{"compound": "bilayer of MoSSe (Se-Mo-S from the bottom) on MoSe2 sliding from AbA BcB to AbA CaC stacking", "system": "atomic planes listed from the bottom, A/B/C for anions, layers strained to share one in-plane unit cell", "method": "r²SCAN+rVV10", "remark": "not checked against measurements", "interlayer binding energy for AbA CaC stacking [meV/Å^2]": 21.16, "sliding barrier Eb from the AbA CaC state [meV per unit cell]": 14.33, "activation energy per unit area for sliding away from the AbA CaC registry [meV/Å^2]": 1.550, "sliding barrier (out of AbA BcB stacking) [meV per unit cell]": 13.82, "peak shear stress between the layers on leaving the AbA CaC registry [MPa]": 412}
{"compound": "monolayer of PtS2 atop a polar Ga2S3 monolayer isostructural with α-In2Se3", "system": "commensurate 1×1 on 1×1 cell with the polar layer strained, its dipole moment away from PtS2, contact on its octahedrally coordinated side", "method": "optB86b-vdW", "remark": "not checked against measurements", "interlayer binding energy [meV/Å^2]": 21.90, "interlayer distance between facing atomic planes [Å]": 2.910, "electrostatic potential jump across the slab, top minus bottom vacuum [V]": -1.605}
{"compound": "a 4-layer stack of InSe in AbbA BccB CbbC BccB stacking", "system": "sites lettered from the bottom, anions in capitals", "method": "r²SCAN+rVV10", "remark": "not checked against measurements", "layer-layer binding energy per vdW interface [meV/Å^2]": 14.84, "out-of-plane potential difference (top minus bottom, in vacuum) [mV]": -1.3, "out-of-plane 2D polarisation (positive upwards) [pC/m]": -0.012}
{"compound": "a 5-layer stack of WS2 in AbA CaC AcA BaB AbA stacking", "system": "sites lettered from the bottom, anions in capitals", "method": "DFT (LDA)", "remark": "not checked against measurements; the LDA lacks long-range dispersion", "layer-layer binding energy per vdW interface [meV/Å^2]": 12.38}
{"compound": "a 5-layer stack of MoS2 in AbA CaC AcA CaC AcA stacking", "system": "sites lettered from the bottom, anions in capitals", "method": "r²SCAN+rVV10", "remark": "not checked against measurements", "layer-layer binding energy per vdW interface [meV/Å^2]": 22.30, "out-of-plane potential difference (top minus bottom, in vacuum) [mV]": 55.9, "out-of-plane 2D polarisation (positive upwards) [pC/m]": 0.495}
{"compound": "a 5-layer stack of WSe2 in AbA CaC AbA BaB AcA stacking", "system": "sites lettered from the bottom, anions in capitals", "method": "r²SCAN+rVV10", "remark": "not checked against measurements", "layer-layer binding energy per vdW interface [meV/Å^2]": 22.04, "out-of-plane potential difference (top minus bottom, in vacuum) [mV]": -48.6, "out-of-plane 2D polarisation (positive upwards) [pC/m]": -0.430}
{"compound": "a 3-layer stack of MoSe2 in AbA BcB CaC stacking", "system": "sites lettered from the bottom, anions in capitals", "method": "DFT (LDA)", "remark": "not checked against measurements; the LDA lacks long-range dispersion", "layer-layer binding energy per vdW interface [meV/Å^2]": 12.98}
{"compound": "3-layer stack of MoSi2N4 in AbBcBbA BcCaCcB AbBcBbA stacking", "system": "stacking sequence read from the bottom up, capital letters denote anions", "method": "r²SCAN+rVV10", "remark": "not checked against measurements", "layer-layer binding energy per vdW interface [meV/Å^2]": 26.75, "out-of-plane potential difference (top minus bottom, in vacuum) [mV]": 0.0, "out-of-plane 2D polarisation (positive upwards) [pC/m]": 0.000}